Computed values

An O atom (bonded to 3 Ga at 1.81 to 2.25 Å) in am-Ga₂O₃ (quenched structure 8, no defects) was studied in HSE06 on r²SCAN geometries (remark: such values missed their lab check; a learned potential made the glass), where its electric quadrupole coupling constant C_Q of the O-17 nucleus equals 5.78 MHz.
Within BEEF-vdW on rescaled rev-vdW-DF2 geometries, inward N diffusion at Ru(10-11) (most weakly bound N adatom at a coverage of 4.5 atoms/nm² (3 per cell), the rest remaining adsorbed, from its most stable surface site to its most stable subsurface site within 2.15 Å of the surface) (remark: not checked against measurements) is found to have an overall barrier height excluding zero-point energy of 1.73 eV.
The Al(Zr)–Va(O) pair in monoclinic ZrO₂ (charge 0, spin 1/2, on the O site with 3 Zr at a mean 2.09 Å, about C1 symmetry, nucleus: Zr with 7 O at 2.07 to 2.29 Å, 3.4 Å from the atom with the most spin) was studied in PBEsol on HSE06 geometries, where its net unpaired spin inside the atomic Voronoi polyhedron equals 0.011 electrons.
Within RPBE//rev-vdW-DF2, Cp ligand loss from Al(N(CH₃)₂)2(Cp)* to give Al(N(CH₃)₂)2* and adsorbed Cp on the Al/Rh-terminated (110) surface of RhAl (remark: an adsorbate's ring lies on the surface, and has nearly left its metal; an earlier saddle may be higher; the top lies below the separated reactants or products) is found to have an activation energy (E_a) relative to the adsorbed reactant state of -0.42 eV.
O-site vacancy in a low-density amorphous InGaZnO₄ model (5.53 g/cm³) (number of atoms: 168, sample index: 3) was studied in DD-PBE0 + transition-state theory with r²SCAN prefactors (remark: a learned potential made the glass; not checked against measurements; corrected for the glass's own relaxation), where its base-10 logarithm of the defect diffusivity in cm²/s at 100 °C, Fermi energy at the conduction band edge, with trapping at charge 0 equals -26.9, its base-10 logarithm of the defect diffusivity in cm²/s at 200 °C, Fermi energy at the conduction band edge, with trapping at charge 0 equals -21.0, its base-10 logarithm of the defect diffusivity in cm²/s at 300 °C, Fermi energy at the conduction band edge, with trapping at charge 0 equals -17.2 and its base-10 logarithm of the defect diffusivity in cm²/s at 400 °C, Fermi energy at the conduction band edge, with trapping at charge 0 equals -14.5.
Within r²SCAN, an In atom (with a share of the trapped electrons; neighbours O at 2.15, 2.25 and 2.32 Å; nearest metal Ga at 2.67 Å; 3.34 Å from the defect) at interstitial H (charge -1; as a hydroxyl; nearest metals Ga at 2.4 Å, Ga at 2.5 Å, In at 2.6 Å, In at 2.9 Å and Ga at 3.3 Å) in amorphous indium gallium zinc oxide with an atomic ratio of In:Ga:Zn = 3:2:1 (remark: such values missed their lab check, which had only other elements; a learned potential made the glass; metals trap two of the electrons, and in HSE06 such forms are almost never as stable as charge +1) is found to have a QCC C_Q for In-115 of -425 MHz and an electric-field-gradient (EFG) asymmetry η of 0.46.
the TS of the addition channel leading to Ru(OH)F₅ in the gas-phase reaction of RuOF₄ with HF (triplet pathway) was studied in ωB97X-D3(BJ) (remark: spin-contaminated), where its modulus of the imaginary frequency ω‡ equals 1023 cm⁻¹, its Hirshfeld fragment charge (first reactant) equals 0.02 e and its fragment spin population of reactant 1 equals 1.98.
an O vacancy with added F near the interface of amorphous Al2O3 on amorphous SiO2 (2.1 Å into the amorphous Al2O3 from interface 1) was studied in TASK (remark: one site in one model; includes a wider rearrangement of the stack; the same calculation in HSE06 missed its lab check), where its E(+1/-1) − E_V, with E_V of amorphous Al₂O₃ equals 4.20 eV.
The reaction Sb(CH3)3(g) → Sb(CH3)2* + CH3* (dissociative adsorption) at the two atoms of one dimer (bare Ge and bare Ge) on H-terminated Ge(001)-(2×1) except at the reaction site (in-plane supercell area 2.56 nm²) was studied in RPBE//r²SCAN+rVV10 (remark: r2SCAN+rVV10 missed its lab check on barriers; one fragment hasn't reached its own site; other bonds change too), where its activation energy of the reverse reaction equals 1.71 eV.
Within rev-vdW-DF2, the reaction AlH3* + CuCl* → AlH3Cl* + Cu* on Al/Cu-terminated η2-CuAl(001) (axes b < c < a) (remark: this method puts whole depositions too far uphill) is found to have an energy change of the surface reaction, each species adsorbed on its own of 0.06 eV.
Within ωB97M-V/SMD//B3LYP-D4, Ge–O bond cleavage in Ge(OH)-OGeOH (a cluster model of GeO) by H₃PO₄ in aqueous solution (1 M etchant, 3 more waters treated explicitly, associative channel) (remark: this method missed its lab check; in ωB97M-V/SMD it lies below a neighboring minimum, so is no barrier from that side) is found to have a relative Gibbs energy of TS2 (hydrogen transfer, 25 °C, separated reactants as zero) of -14.0 kJ mol⁻¹.
Within rev-vdW-DF2 on r²SCAN+rVV10 geometries, one CO molecule on a suspended 1H-MoS₂ monolayer with a nanopore of one ring, three Mo and three S columns missing (chemisorbed) (remark: one such state, which may not be the lowest) is found to have a net spin moment of 2 μ_B.
Within LC-ωPBE-D3(BJ)/SMD//B3LYP-D4, water-induced Si–Ge bond scission in aqueous SiH₂(GeH₃)-GeH₃ (a molecular model of SiGe) (1 additional explicit water molecule(s), neat water, direct mechanism without adduct) (remark: this method missed its lab check; the change with temperature is unreliable; ωB97M-V's barriers for Ge and SiGe are far above those from measured etch rates) is found to have a decadic logarithm of the Eyring–Polanyi rate per bond in s⁻¹ at 80 °C in neat water of -11.7 and a decadic logarithm of the Eyring–Polanyi rate per bond in s⁻¹ at 160 °C in neat water of -8.3.
a Ga dangling bond (backed by two As and one O) with Si in place of the Ga near the interface of Al2O3 on cation-terminated In0.5Ga0.5As(001) (In₀.₅Ga₀.₅As side of interface 2 with Al₂O₃ (lower In₀.₅Ga₀.₅As(001) face, cation-terminated), distance 0.3 Å) was studied in HISS (remark: one site in one model; a hybrid's energy for a metal is a doubtful reference; not checked against measurements), where its passivation reaction energy (negative if exothermic) exchanging atoms with Si and α-Ga (Fermi level at mid-gap of In0.5Ga0.5As) equals 0.08 eV.
Within r²SCAN+rVV10, the band of the torsion of OH bonded to Si (mixed with the bend of SeH bonded to Hf; one mode per cell) at the reacting site after the step O-HfCl3* + H2Se → O-HfCl2(SeH)* + HCl (earlier: HfCl4 binds at O-H and loses Cl as HCl) on α-cristobalite SiO2(101) with 4.9 single silanols per nm² (1.6 nm² cell) (remark: such values missed their lab check in r2SCAN+rVV10; the product may have lower forms; less sure, as it couples to atoms that were held) is found to have a wave number (harmonic) of 596 cm⁻¹ and a harmonic freq. (deuterated, H → D) of 427 cm⁻¹.
CH3O adsorbed on Mo(110) precovered with 2.9 (CH3)3CN per nm² (1.75 nm² cell) was studied in rev-vdW-DF2 (remark: this method missed its lab check on clean surfaces), where its formation energy taking CH₄(g), H₂O(g) and H₂(g) as reference states equals -0.21 eV.
Within DD-PBE0 on r²SCAN+rVV10 geometries, BaO:Ca (rock salt, 4 Ca_Ba in 16 f.u.) (one SQS realization, zero-stress geometry, s.g. P1) (remark: not checked against measurements) is found to have a calculated electronic band gap of 4.15 eV.
Al at the Σ7 (321)[-111] symmetric tilt grain boundary in fcc Ir (substituting for Ir, 3.62 solute atoms per nm²) was studied in r²SCAN + Landauer transport (remark: this method missed its lab check on pure metals' clean boundaries; the solute changed the boundary's structure; may not be converged), where its RA_doped − RA_clean equals 0.095 fΩ m², its specific resistance (resistance × area) equals 0.850 fΩ m², its ⟨R⟩, average electron reflection probability equals 63.0 % and its Landauer conductance divided by cross-sectional area equals 0.7412 ×10¹⁵ S/m².
The (001) face of NbAs (I4₁md) (NbAs-type structure, 17.6 Å slab relaxed in a 1×1 surface cell, cleaved between planes 1.97 Å apart, Nb-terminated on one side and As-terminated on the other, on the As-terminated face, for the topmost As atom) was studied in r²SCAN (remark: r2SCAN probably overstates the clean faces' magnetism; the clean faces are a reconstruction, which may need heat to form), where its z − z_bulk (z along the outward surface normal) equals 0.04 Å, its displacement parallel to the surface from the ideal bulk site equals 0.00 Å, its net Bader charge equals -0.86 e and its shortest arsenic-niobium distance equals 2.64 Å.
Within LAK on r²SCAN+rVV10 geometries, HfS2 (P-3m1) with P on 2.08% of the S sites (6.2×10²⁰ cm⁻³) (layered bulk, periodic dopants (q = 0), undoped r2SCAN+rVV10 cell, w/o SOC) (remark: not checked against measurements) is found to have a change in CBM energy due to doping, with the host atom cores as reference of 0.021 eV, a Bloch spectral weight of the CB edge of 99 %, a percentage contribution of phosphorus to the conduction band minimum (CBM) of 0.3 % and a minority-spin CBM minus majority-spin CBM of 0.012 eV.
Within r²SCAN+rVV10, the reaction Zr-O + HBr → Zr-Br + H-O of one molecule with one Zr-O bond in amorphous Zr2Al2O7 (at one 2.17 Å bond picked for a low transition state and for a low product, with the attacked Zr bonded to 7 O, and the leaving O to 1 Al and 2 Zr at angles of 99° and 138° to the bond) (remark: a learned potential made the glass; other bonds change too; the molecule falls apart with no barrier; the attacked bond doesn't fully break) is found to have a zero-point contribution to the energy of reaction (referenced to the isolated molecule and pristine glass) of 0.17 eV.
Li on Ga's site next to Mg on Ga's site in wurtzite GaN (P63mc) (charge -1, spin 1, about Cs symmetry, nucleus: Ga with 4 N at 1.92 to 1.96 Å, 1.92 Å from the atom with the most spin, mean of 2 alike) was studied in HSE06, where its ⁶⁹Ga quadrupolar coupling constant C_Q equals 9.97 MHz, its EFG asymmetry (V_xx − V_yy)/V_zz equals 0.40, its net unpaired spin inside the atomic Voronoi polyhedron equals -0.005 electrons, its PAW-sphere s spin population of the atom equals -0.006 electrons, its integrated p spin density inside the atomic PAW sphere equals -0.012 electrons and its d-orbital spin population in the atom's PAW sphere equals 0.010 electrons.
Within PBE0-D3(BJ)/SMD//B3LYP-D4, water-induced Mo–O bond scission in aqueous MoO₂(OH)-OMoO₂OH (a molecular model of MoO₃) (etchant at 1 mol/L, no additional explicit waters, hydrolysis path) (remark: this method missed its lab check; the change with temperature is unreliable; the metal has fewer neighbors than in many solids, so may react far more easily than its film; the metal may hold too few waters; ωB97M-V's barriers on metals are below measured ones; forms with a further bridge, which can be much lower, were left out) is found to have a decadic logarithm of the Eyring–Polanyi rate per bond in s⁻¹ at 80 °C in neat water of 6.9 and a decadic logarithm of the Eyring–Polanyi rate per bond in s⁻¹ at 160 °C in neat water of 7.1.
The reaction H* + H* → H2(g) (recombinative desorption) at two neighbouring top atoms (In-H and In-H) on H/InN(0001) (H on 3 of every 4 surface atoms, 1.30 nm² slab cell) was studied in rev-vdW-DF2//r²SCAN+rVV10 (remark: r2SCAN+rVV10 missed its lab check on barriers; its electronic state is in doubt), where its energy barrier of the reverse surface reaction, from adsorbed products equals 0.63 eV.